Relaxed structures from a DFT study of cyclo[CH2CH2CH2CH2CH2CH2] adsorbed on Si/Ti-terminated Ti5Si3(0001)

They can include metastable forms and reference structures, such as a clean host or a free molecule. Learned potentials proposed many of the starting structures, and made any amorphous part.

A slab (C6H12Si36Ti54, net moment 1.7 μB), relaxed in rev-vdW-DF2 with the first 48 atoms held:
108
Lattice="12.894 0 0 -6.447 11.1665 0 0 0 27.5" pbc="T T F"
Si 6.447 0.807 6
Si 2.525 1.458 6
Si 10.369 1.458 6
Ti 0 1.858 6
Ti 4.838 2.793 6
Ti 8.056 2.793 6
Si 0 4.529 6
Si 3.922 5.18 6
Si 8.972 5.18 6
Ti 6.447 5.58 6
Ti -1.609 6.515 6
Ti 1.609 6.515 6
Si 6.447 8.251 6
Si -2.525 8.902 6
Si 2.525 8.902 6
Ti 0 9.303 6
Ti -4.838 10.237 6
Ti 4.838 10.237 6
Ti 4.298 0 7.276
Ti 8.596 0 7.276
Ti -2.149 3.722 7.276
Ti 2.149 3.722 7.276
Ti -4.298 7.444 7.276
Ti 4.298 7.444 7.276
Ti 1.609 0.929 8.552
Ti 11.285 0.929 8.552
Ti 6.447 1.864 8.552
Si 3.922 2.264 8.552
Si 8.972 2.264 8.552
Si 0 2.915 8.552
Ti 4.838 4.651 8.552
Ti 8.056 4.651 8.552
Ti 0 5.586 8.552
Si -2.525 5.987 8.552
Si 2.525 5.987 8.552
Si 6.447 6.637 8.552
Ti -1.609 8.373 8.552
Ti 1.609 8.373 8.552
Ti 6.447 9.308 8.552
Si -3.922 9.709 8.552
Si 3.922 9.709 8.552
Si 0 10.36 8.552
Ti 4.298 0 9.829
Ti 8.596 0 9.829
Ti -2.149 3.722 9.829
Ti 2.149 3.722 9.829
Ti -4.298 7.444 9.829
Ti 4.298 7.444 9.829
Si 6.447 0.765 11.102
Si 2.552 1.473 11.088
Si 10.341 1.474 11.088
Ti 0 1.826 11.086
Ti 4.864 2.809 11.085
Ti 8.029 2.809 11.083
Si 0 4.495 11.096
Si 3.885 5.201 11.103
Si 9.008 5.201 11.103
Ti 6.447 5.549 11.085
Ti -1.578 6.533 11.063
Ti 1.577 6.534 11.062
Si 6.447 8.22 11.088
Si -2.555 8.92 11.097
Si 2.554 8.919 11.096
Ti 0 9.267 11.064
Ti -4.867 10.254 11.085
Ti 4.866 10.254 11.086
Ti 4.28 0.002 12.539
Ti 8.614 -0.001 12.539
Ti -2.139 3.706 12.539
Ti 2.14 3.704 12.539
Ti 4.309 7.461 12.539
Ti 8.585 7.459 12.539
Ti 1.627 0.939 13.471
Ti 11.267 0.939 13.471
Ti 6.448 1.858 13.469
Ti 4.832 4.654 13.47
Ti 8.062 4.654 13.469
Ti 0 5.583 13.481
Ti -1.612 8.375 13.482
Ti 1.612 8.375 13.482
Ti 6.447 9.288 13.47
Si -2.512 5.994 13.62
Si 2.513 5.993 13.617
Si 0 10.344 13.622
Si 3.958 2.285 13.686
Si 8.938 2.284 13.683
Si 0 2.873 13.694
Si 6.447 6.596 13.687
Si -3.958 9.729 13.691
Si 3.959 9.73 13.694
H 0.011 5.96 15.703
H -1.261 8.165 15.703
H 1.285 8.167 15.707
C 0.008 5.975 16.825
C -1.252 8.159 16.824
C 1.269 8.159 16.828
H -2.153 6.183 16.87
H 2.17 6.183 16.873
H 0.008 9.926 16.877
H 0.008 4.921 17.141
H -2.165 8.685 17.14
H 2.181 8.685 17.148
C -1.263 6.696 17.268
C 1.279 6.696 17.271
C 0.008 8.898 17.273
H -1.334 6.655 18.371
H 1.349 6.655 18.373
H 0.006 8.976 18.375

A slab (C6H12Si36Ti54, net moment 1.6 μB), relaxed in rev-vdW-DF2 with the first 48 atoms held:
108
Lattice="12.894 0 0 -6.447 11.1665 0 0 0 27.5" pbc="T T F"
Si 6.447 0.807 6
Si 2.525 1.458 6
Si 10.369 1.458 6
Ti 0 1.858 6
Ti 4.838 2.793 6
Ti 8.056 2.793 6
Si 0 4.529 6
Si 3.922 5.18 6
Si 8.972 5.18 6
Ti 6.447 5.58 6
Ti -1.609 6.515 6
Ti 1.609 6.515 6
Si 6.447 8.251 6
Si -2.525 8.902 6
Si 2.525 8.902 6
Ti 0 9.303 6
Ti -4.838 10.237 6
Ti 4.838 10.237 6
Ti 4.298 0 7.276
Ti 8.596 0 7.276
Ti -2.149 3.722 7.276
Ti 2.149 3.722 7.276
Ti -4.298 7.444 7.276
Ti 4.298 7.444 7.276
Ti 1.609 0.929 8.552
Ti 11.285 0.929 8.552
Ti 6.447 1.864 8.552
Si 3.922 2.264 8.552
Si 8.972 2.264 8.552
Si 0 2.915 8.552
Ti 4.838 4.651 8.552
Ti 8.056 4.651 8.552
Ti 0 5.586 8.552
Si -2.525 5.987 8.552
Si 2.525 5.987 8.552
Si 6.447 6.637 8.552
Ti -1.609 8.373 8.552
Ti 1.609 8.373 8.552
Ti 6.447 9.308 8.552
Si -3.922 9.709 8.552
Si 3.922 9.709 8.552
Si 0 10.36 8.552
Ti 4.298 0 9.829
Ti 8.596 0 9.829
Ti -2.149 3.722 9.829
Ti 2.149 3.722 9.829
Ti -4.298 7.444 9.829
Ti 4.298 7.444 9.829
Si 6.447 0.773 11.087
Si 2.554 1.474 11.088
Si 10.338 1.476 11.088
Ti 0 1.832 11.07
Ti 4.864 2.805 11.082
Ti 8.028 2.805 11.08
Si 0 4.496 11.094
Si 3.892 5.192 11.087
Si 9 5.19 11.084
Ti 6.446 5.537 11.067
Ti -1.585 6.532 11.088
Ti 1.583 6.531 11.086
Si 6.447 8.213 11.146
Si -2.561 8.923 11.101
Si 2.559 8.921 11.099
Ti 0 9.269 11.083
Ti -4.872 10.257 11.069
Ti 4.867 10.256 11.072
Ti 4.309 0.009 12.536
Ti 8.587 0.004 12.537
Ti 2.153 3.719 12.539
Ti 10.74 3.724 12.539
Ti 4.288 7.424 12.537
Ti 8.607 7.416 12.532
Ti 1.6 0.915 13.448
Ti 11.291 0.917 13.447
Ti 6.447 1.844 13.468
Ti 4.811 4.647 13.466
Ti 8.081 4.649 13.464
Ti 0 5.56 13.474
Ti -1.619 8.374 13.47
Ti 1.617 8.372 13.47
Si 6.444 6.566 13.627
Ti 6.453 9.254 13.618
Si -3.936 9.716 13.616
Si 3.94 9.716 13.63
Si 3.951 2.276 13.681
Si 8.943 2.276 13.674
Si -0.001 2.873 13.661
Si -2.483 6 13.698
Si 2.485 5.998 13.691
Si 0 10.315 13.682
H 7.078 8.42 15.517
H 6.094 9.961 15.774
H 4.756 7.893 16.292
C 6.576 9.084 16.275
H -4.464 10.152 16.648
H 6.614 6.377 16.919
C 5.526 8.24 17
H -4.032 7.753 17.125
C -5.207 9.563 17.21
C 6.197 7.049 17.693
H 5.016 8.873 17.749
C -4.541 8.365 17.894
H -5.647 10.234 17.971
H 5.446 6.462 18.245
C 7.323 7.501 18.629
H -3.76 8.711 18.589
H 7.815 6.625 19.082
H 6.889 8.086 19.462

A slab (C6H12Si36Ti54, net moment 2.5 μB), relaxed in rev-vdW-DF2 with the first 48 atoms held:
108
Lattice="12.894 0 0 -6.447 11.1665 0 0 0 27.5" pbc="T T F"
Si 6.447 0.807 6
Si 2.525 1.458 6
Si 10.369 1.458 6
Ti 0 1.858 6
Ti 4.838 2.793 6
Ti 8.056 2.793 6
Si 0 4.529 6
Si 3.922 5.18 6
Si 8.972 5.18 6
Ti 6.447 5.58 6
Ti -1.609 6.515 6
Ti 1.609 6.515 6
Si 6.447 8.251 6
Si -2.525 8.902 6
Si 2.525 8.902 6
Ti 0 9.303 6
Ti -4.838 10.237 6
Ti 4.838 10.237 6
Ti 4.298 0 7.276
Ti 8.596 0 7.276
Ti -2.149 3.722 7.276
Ti 2.149 3.722 7.276
Ti -4.298 7.444 7.276
Ti 4.298 7.444 7.276
Ti 1.609 0.929 8.552
Ti 11.285 0.929 8.552
Ti 6.447 1.864 8.552
Si 3.922 2.264 8.552
Si 8.972 2.264 8.552
Si 0 2.915 8.552
Ti 4.838 4.651 8.552
Ti 8.056 4.651 8.552
Ti 0 5.586 8.552
Si -2.525 5.987 8.552
Si 2.525 5.987 8.552
Si 6.447 6.637 8.552
Ti -1.609 8.373 8.552
Ti 1.609 8.373 8.552
Ti 6.447 9.308 8.552
Si -3.922 9.709 8.552
Si 3.922 9.709 8.552
Si 0 10.36 8.552
Ti 4.298 0 9.829
Ti 8.596 0 9.829
Ti -2.149 3.722 9.829
Ti 2.149 3.722 9.829
Ti -4.298 7.444 9.829
Ti 4.298 7.444 9.829
Si 6.448 0.776 11.084
Si 2.553 1.473 11.121
Si 10.34 1.473 11.114
Ti 0 1.811 11.057
Ti 4.869 2.812 11.084
Ti 8.026 2.812 11.084
Si 0 4.477 11.115
Si 3.897 5.198 11.082
Si 8.996 5.197 11.08
Ti 6.447 5.547 11.082
Ti -1.583 6.529 11.083
Ti 1.582 6.529 11.082
Si 6.447 8.215 11.081
Si -2.562 8.924 11.108
Si 2.56 8.923 11.106
Ti -0.001 9.272 11.086
Ti -4.87 10.252 11.06
Ti 4.868 10.251 11.063
Ti 4.317 0.024 12.537
Ti 8.583 0.021 12.538
Ti 2.188 3.731 12.531
Ti 10.706 3.731 12.531
Ti 4.312 7.429 12.535
Ti 8.583 7.422 12.534
Ti 11.227 0.978 13.541
Ti 6.448 1.843 13.467
Si 0 2.933 13.539
Ti 4.827 4.668 13.464
Ti 8.068 4.667 13.463
Ti 0.001 5.613 13.462
Ti -1.6 8.371 13.469
Ti 1.607 8.373 13.471
Ti 6.451 9.276 13.454
Ti 1.668 0.974 13.558
Si -3.922 9.711 13.582
Si 3.933 9.717 13.598
Si 3.974 2.295 13.69
Si 8.923 2.294 13.691
Si -2.493 6.011 13.69
Si 2.496 6.012 13.687
Si 6.447 6.601 13.693
Si 0.002 10.322 13.691
H -6.433 11.149 14.697
H 1.384 1.815 15.67
H 11.56 1.788 15.725
C 0.044 0.113 15.847
H 2.211 0.233 15.995
H 10.779 0.195 16.088
C 1.325 0.849 16.235
H 6.511 10.239 16.227
C 11.662 0.827 16.291
H 0.055 2.965 17.546
C 1.338 1.231 17.722
C 11.71 1.206 17.777
H 2.244 1.818 17.934
H 10.803 1.772 18.036
C 0.077 2.01 18.101
H 1.402 0.309 18.328
H 11.695 0.281 18.382
H 0.099 2.265 19.172

A slab (C6H12Si36Ti54, net moment 1.8 μB), relaxed in rev-vdW-DF2 with the first 48 atoms held:
108
Lattice="12.894 0 0 -6.447 11.1665 0 0 0 27.5" pbc="T T F"
Si 6.447 0.807 6
Si 2.525 1.458 6
Si 10.369 1.458 6
Ti 0 1.858 6
Ti 4.838 2.793 6
Ti 8.056 2.793 6
Si 0 4.529 6
Si 3.922 5.18 6
Si 8.972 5.18 6
Ti 6.447 5.58 6
Ti -1.609 6.515 6
Ti 1.609 6.515 6
Si 6.447 8.251 6
Si -2.525 8.902 6
Si 2.525 8.902 6
Ti 0 9.303 6
Ti -4.838 10.237 6
Ti 4.838 10.237 6
Ti 4.298 0 7.276
Ti 8.596 0 7.276
Ti -2.149 3.722 7.276
Ti 2.149 3.722 7.276
Ti -4.298 7.444 7.276
Ti 4.298 7.444 7.276
Ti 1.609 0.929 8.552
Ti 11.285 0.929 8.552
Ti 6.447 1.864 8.552
Si 3.922 2.264 8.552
Si 8.972 2.264 8.552
Si 0 2.915 8.552
Ti 4.838 4.651 8.552
Ti 8.056 4.651 8.552
Ti 0 5.586 8.552
Si -2.525 5.987 8.552
Si 2.525 5.987 8.552
Si 6.447 6.637 8.552
Ti -1.609 8.373 8.552
Ti 1.609 8.373 8.552
Ti 6.447 9.308 8.552
Si -3.922 9.709 8.552
Si 3.922 9.709 8.552
Si 0 10.36 8.552
Ti 4.298 0 9.829
Ti 8.596 0 9.829
Ti -2.149 3.722 9.829
Ti 2.149 3.722 9.829
Ti -4.298 7.444 9.829
Ti 4.298 7.444 9.829
Si 6.447 0.77 11.099
Si 2.553 1.474 11.091
Si 10.341 1.472 11.087
Ti 0 1.826 11.088
Ti 4.865 2.809 11.084
Ti 8.031 2.812 11.083
Si 0.001 4.497 11.1
Si 3.889 5.199 11.099
Si 9.015 5.205 11.109
Ti 6.45 5.55 11.085
Ti -1.571 6.537 11.052
Ti 1.582 6.533 11.069
Si 6.445 8.22 11.087
Si -2.554 8.92 11.101
Si 2.556 8.92 11.09
Ti 0.002 9.271 11.071
Ti -4.866 10.254 11.087
Ti 4.865 10.254 11.083
Ti 8.605 -0.001 12.539
Ti 2.139 3.71 12.541
Ti 10.757 3.696 12.536
Ti 4.304 7.454 12.539
Ti 8.577 7.466 12.536
Ti -2.162 11.165 12.541
Ti 1.631 0.941 13.474
Ti 11.266 0.935 13.47
Ti 6.447 1.852 13.471
Ti 4.827 4.657 13.471
Ti 8.056 4.651 13.467
Ti -0.004 5.571 13.497
Ti -1.625 8.378 13.497
Ti 1.603 8.37 13.457
Ti 6.443 9.289 13.47
Si -2.519 5.99 13.578
Si 2.504 5.998 13.64
Si -0.001 10.334 13.644
Si 3.957 2.285 13.681
Si 8.936 2.283 13.684
Si 0.001 2.869 13.699
Si 6.445 6.596 13.688
Si -3.961 9.732 13.696
Si 3.953 9.727 13.684
H -0.478 5.715 15.668
H -1.734 7.896 15.676
H 0.741 7.869 16.111
H -2.884 5.771 16.547
C -0.077 5.937 16.693
C -1.339 8.122 16.703
H 0.907 5.454 16.776
C 0.027 7.454 16.849
H -1.266 9.216 16.795
H -1.182 4.252 17.5
C -2.459 6.013 17.54
H -3.349 8 17.513
C -1.091 5.336 17.671
C -2.363 7.537 17.678
H 0.439 7.687 17.848
H -3.159 5.607 18.286
H -0.707 5.467 18.699
H -2.056 7.798 18.708

A slab (C6H12Si36Ti54, net moment 1.8 μB), relaxed in rev-vdW-DF2 with the first 48 atoms held:
108
Lattice="12.894 0 0 -6.447 11.1665 0 0 0 27.5" pbc="T T F"
Si 6.447 0.807 6
Si 2.525 1.458 6
Si 10.369 1.458 6
Ti 0 1.858 6
Ti 4.838 2.793 6
Ti 8.056 2.793 6
Si 0 4.529 6
Si 3.922 5.18 6
Si 8.972 5.18 6
Ti 6.447 5.58 6
Ti -1.609 6.515 6
Ti 1.609 6.515 6
Si 6.447 8.251 6
Si -2.525 8.902 6
Si 2.525 8.902 6
Ti 0 9.303 6
Ti -4.838 10.237 6
Ti 4.838 10.237 6
Ti 4.298 0 7.276
Ti 8.596 0 7.276
Ti -2.149 3.722 7.276
Ti 2.149 3.722 7.276
Ti -4.298 7.444 7.276
Ti 4.298 7.444 7.276
Ti 1.609 0.929 8.552
Ti 11.285 0.929 8.552
Ti 6.447 1.864 8.552
Si 3.922 2.264 8.552
Si 8.972 2.264 8.552
Si 0 2.915 8.552
Ti 4.838 4.651 8.552
Ti 8.056 4.651 8.552
Ti 0 5.586 8.552
Si -2.525 5.987 8.552
Si 2.525 5.987 8.552
Si 6.447 6.637 8.552
Ti -1.609 8.373 8.552
Ti 1.609 8.373 8.552
Ti 6.447 9.308 8.552
Si -3.922 9.709 8.552
Si 3.922 9.709 8.552
Si 0 10.36 8.552
Ti 4.298 0 9.829
Ti 8.596 0 9.829
Ti -2.149 3.722 9.829
Ti 2.149 3.722 9.829
Ti -4.298 7.444 9.829
Ti 4.298 7.444 9.829
Si 6.447 0.767 11.099
Si 2.55 1.477 11.087
Si 10.339 1.475 11.087
Ti -0.003 1.829 11.082
Ti 4.864 2.808 11.087
Ti 8.027 2.81 11.082
Si 0 4.495 11.088
Si 3.893 5.197 11.094
Si 9.008 5.201 11.101
Ti 6.449 5.551 11.089
Ti -1.575 6.536 11.069
Ti 1.587 6.528 11.069
Si 6.442 8.221 11.084
Si -2.559 8.922 11.147
Si 2.555 8.919 11.088
Ti 0.001 9.267 11.072
Ti -4.877 10.261 11.067
Ti 4.862 10.255 11.081
Ti 4.285 0.021 12.537
Ti 8.605 0.003 12.536
Ti 2.145 3.718 12.539
Ti 10.748 3.708 12.535
Ti 4.302 7.449 12.539
Ti 8.566 7.448 12.531
Ti -0.006 5.602 13.447
Ti 1.595 8.373 13.447
Ti 11.27 0.938 13.467
Ti 1.619 0.954 13.466
Ti 6.444 1.857 13.47
Ti 4.815 4.664 13.474
Ti 8.062 4.659 13.47
Ti 6.434 9.288 13.464
Si -2.511 5.995 13.616
Ti -1.657 8.394 13.617
Si -3.981 9.746 13.625
Si -0.002 10.341 13.629
Si 3.954 2.294 13.694
Si 8.934 2.286 13.681
Si -0.004 2.885 13.68
Si 2.49 6.007 13.659
Si 6.438 6.594 13.699
Si 3.948 9.728 13.676
H -2.697 8.268 15.515
H -0.87 8.34 15.766
C -1.868 8.366 16.271
H -1.978 10.537 16.289
H -1.88 6.226 16.644
H -4.222 9.699 16.923
C -2.065 9.698 16.998
H 8.727 7.064 17.13
C -2.011 7.165 17.207
C -3.429 9.72 17.695
H -1.258 9.818 17.744
C -3.379 7.195 17.896
H -1.208 7.206 17.965
H -3.556 10.665 18.248
H -3.472 6.346 18.592
C -3.603 8.52 18.632
H -4.605 8.537 19.089
H -2.877 8.6 19.462
